## BaPbOS (space group R3m), +1% uniaxial strain along [0001]
RPBE results
remark: doubtful
hole effective mass (harmonic mean over directions): 1.169 m₀

## cubic LiBF4 (space group P-43m)
PET-MAD-S 1.6 (machine-learned potential) results
G_VRH: 21.73 GPa
Young's modulus (Voigt–Reuss–Hill average): 55.99 GPa
c11: 74.30 GPa
c12: 29.02 GPa
c44: 21.14 GPa
νH: 0.288

## trigonal ScCu2GaO4 (space group P-3m1)
DFT (PBEsol) results
G_VRH: 50.15 GPa
Young's modulus (Voigt–Reuss–Hill average): 135.7 GPa
c11: 215.7 GPa
c12: 80.74 GPa
c13: 109.0 GPa

## monoclinic Hf3IrSi4 (space group Pm)
DFT (LDA) results
E_f: -0.71 eV atom⁻¹